crystal & symmetry & method & mean distance between the niobium site and the 16 closest atoms [angstrom] \\
\hline
monoclinic ordered NbVW0.5Mo0.5 & C2/m & PBE & 3.068 \\